DFT results

Compound & System & Functional & Remark & Result \\
\hline
EtI adsorbed on β-Si3N4(0001) with 6.0 F and 6.0 NH per nm² & molecularly adsorbed at 0.67 per nm² & rev-vdW-DF2//r²SCAN+rVV10 & not checked against measurements & adsorption energy (negative if bound) -0.39 eV \\
AlMe2Cl adsorbed on hydroxylated monoclinic ZrO2(-111), with 4.5 bridging OH per nm² & molecularly adsorbed at 0.75 per nm² & RPBE-D3//r²SCAN+rVV10 & not checked against measurements; partly dissociated, with a bond stretched by over 18%; counts from the monomer, though the vapour can be largely dimers; a bond of the surface opens & adsorption energy (negative if bound) -2.27 eV \\
SiMe2Cl2 adsorbed on bare C54-TiSi2(001) & molecularly adsorbed at 0.64 per nm² & r²SCAN+rVV10 & not checked against measurements; the thin slab distorts; the surface is metastable, as it has a lower form; at best metastable, as a reacted form is lower in r2SCAN+rVV10 & adsorption energy (negative if bound) -0.90 eV \\
MeSH adsorbed on fluorinated monoclinic HfO2(-111), with 18.3 F per nm² & molecularly adsorbed at 0.76 per nm² & r²SCAN+rVV10 in VASP & not checked against measurements; the surface is metastable, as it has a lower form; a bond of the surface opens & adsorption energy (negative if bound) -0.95 eV \\
WCl5 on the hydroxylated (0001) face of alpha-phase Al2O3 bearing 15.3 bridging OH nm⁻² & molecularly adsorbed at 0.73 per nm² & RPBE-D3//r²SCAN+rVV10 & not checked against measurements; at best metastable, as a reacted form is lower in r2SCAN+rVV10; a bond of the surface opens & adsorption energy (negative if bound) -1.22 eV \\
adsorbed C2H6 on TMS-capped α-cristobalite SiO2(101), 2.4 O-TMS/nm² and 2.4 OH/nm² & molecularly adsorbed at 0.61 per nm² & r²SCAN+rVV10 in VASP & not checked against measurements; one of several forms of this termination & adsorption energy (negative if bound) -0.32 eV \\
N2H4/Si(111):CH3, with each top-layer Si bonded to a single CH3 & molecularly adsorbed at 0.87 per nm² & rev-vdW-DF2//r²SCAN+rVV10 & not checked against measurements & adsorption energy (negative if bound) -0.19 eV \\
SiMe4 adsorbed on Ge(100)-(2×1), with one H on each dimer atom & coverage 0.78 per nm², intact & r²SCAN+rVV10 & not checked against measurements & adsorption energy (negative if bound) -0.29 eV \\
HCHO adsorbed on the Pt(111) surface & - & rev-vdW-DF2 & this method missed its lab check & adsorption energy (negative if bound) -0.72 eV; formation energy (against CH4(g), H2O(g) and H2(g)) 1.62 eV \\
Hf(NEt2)4 adsorbed on Ru(0001), with a quarter layer of O in hcp hollows (2×2) & molecularly adsorbed at 0.57 per nm² & vdW-DF2 & not checked against measurements & adsorption energy (negative if bound) -1.83 eV \\
bare Ir(111) surface with adsorbed ethanethiol & molecularly adsorbed at 0.98 per nm² & vdW-DF2 & the same calculation in r2SCAN+rVV10 missed its lab check & adsorption energy (negative if bound) -1.01 eV \\
AlCl2F adsorbed on Al-terminated γ-TiAl(110) & - & r²SCAN+rVV10//rev-vdW-DF2 & the same calculation in rev-vdW-DF2 missed its lab check; the slab's lower magnetic state isn't used & adsorption energy (negative if bound) -2.32 eV; formation energy (against Al(s), HCl(g), HF(g) and H2(g)) -5.67 eV \\
ZrCl4 adsorbed on bare bixbyite-structured Y2O3(111) & molecularly adsorbed at 0.52 per nm² & ωB97M-V//r²SCAN+rVV10 & not checked against measurements & adsorption energy (negative if bound) -4.09 eV \\
HNMe2 adsorbed on a free monolayer of WSe2 & molecularly adsorbed at 0.66 per nm² & RPBE-D3//r²SCAN+rVV10 & not checked against measurements & adsorption energy (negative if bound) -0.39 eV \\
HBr adsorbed on the Mo(321) surface & - & r²SCAN+rVV10//rev-vdW-DF2 & the same calculation in rev-vdW-DF2 missed its lab check & adsorption energy (negative if bound) -0.69 eV \\
H2Se/CoSi2(111) adsorption system, bare substrate with Si-Co-Si trilayer termination & molecularly adsorbed at 0.91 per nm² & r²SCAN+rVV10 & not checked against measurements; at best metastable, as a reacted form is lower in r2SCAN+rVV10 & adsorption energy (negative if bound) -0.90 eV \\
NF3 adsorbed on TiN(111), with a full layer of O in the places of the next N, and H on one O in three & coverage 1.08 per nm², intact & vdW-DF2 & not checked against measurements; an idealized termination; at best metastable, as a reacted form is lower in r2SCAN+rVV10 & adsorption energy (negative if bound) -0.23 eV \\
CO adsorbed on the hydroxylated anatase TiO2 (001) surface (4.7 terminal OH nm⁻²) & molecularly adsorbed at 0.78 per nm² & rev-vdW-DF2//r²SCAN+rVV10 & not checked against measurements; the real surface's reconstruction is left out & adsorption energy (negative if bound) -0.23 eV \\
CO on clean InP(110) & molecularly adsorbed at 0.68 per nm² & HSE06-D3//r²SCAN+rVV10 & the same calculation in r2SCAN+rVV10 missed its lab check & adsorption energy (negative if bound) -0.39 eV \\
AlH2(N(CH3)2) adsorbed on Al-terminated Al3Ti(110) & - & optB88-vdW//rev-vdW-DF2 & the same calculation in rev-vdW-DF2 missed its lab check; some starts fell apart, so it may be short-lived & adsorption energy (negative if bound) -2.23 eV; formation energy (against Al(s), CH4(g), NH3(g) and H2(g)) -0.07 eV \\
EtSH adsorbed on bare Rh(111) & coverage 1.01 per nm², intact & r²SCAN+rVV10 & this method missed its lab check; at best metastable, as a reacted form is lower in r2SCAN+rVV10 & adsorption energy (negative if bound) -1.81 eV \\
GaN(0001) with three Cl for every four top Ga atoms and adsorbed TiCl4 & molecularly adsorbed at 0.95 per nm² & HSE06-D3//r²SCAN+rVV10 & not checked against measurements; the slab has an unscreened polarization field & adsorption energy (negative if bound) -0.52 eV \\
AlH2(EtCp) adsorbed on Al-terminated RuAl(100) & - & r²SCAN+rVV10//rev-vdW-DF2 & the same calculation in rev-vdW-DF2 missed its lab check & adsorption energy (negative if bound) -2.85 eV; formation energy (against Al(s), CH4(g) and H2(g)) 5.88 eV \\
Cu(acac)2 adsorbed on Al-terminated θ-CuAl2(001) precovered with 10.9 O per nm² & 1.83 nm² cell, acac: acetylacetonate & r²SCAN+rVV10//rev-vdW-DF2 & the same calculation in rev-vdW-DF2 missed its lab check on clean surfaces; the surface itself rearranges; the layer rearranges into a lower form than its reference; an adsorbed state may be short-lived; it may split as it lands & adsorption energy (negative if bound) -4.60 eV \\
O3 adsorbed on 4H-SiC(0001), with one H on each top Si atom & coverage 1.02 per nm², intact & ωB97M-V//r²SCAN+rVV10 & not checked against measurements; at best metastable, as a reacted form is lower in r2SCAN+rVV10 & adsorption energy (negative if bound) -0.15 eV \\
hydroxylated wurtzite ZnO(0001) (5.6 bridging OH per nm²) with adsorbed AlCl3 & molecularly adsorbed at 0.92 per nm² & RPA@PBEsol//r²SCAN+rVV10 & not checked against measurements; partly dissociated, with a bond stretched by over 18%; the slab has an unscreened polarization field; counts from the monomer, though the vapour can be largely dimers; at best metastable, as a reacted form is lower in r2SCAN+rVV10; a bond of the surface opens & adsorption energy (negative if bound) -3.65 eV \\
adsorbed XeF2 on the Si0.5Ge0.5(100)-2×1 surface with singly Cl-terminated dimers (one Cl per dimer atom) & molecularly adsorbed at 0.82 per nm² & rev-vdW-DF2//r²SCAN+rVV10 & not checked against measurements; one random arrangement of the alloy; at best metastable, as a reacted form is lower in r2SCAN+rVV10 & adsorption energy (negative if bound) -0.33 eV \\
H2O adsorbed on bare Pd(111) & coverage 0.95 per nm², intact & rev-vdW-DF2 & the same calculation in r2SCAN+rVV10 missed its lab check & adsorption energy (negative if bound) -0.40 eV \\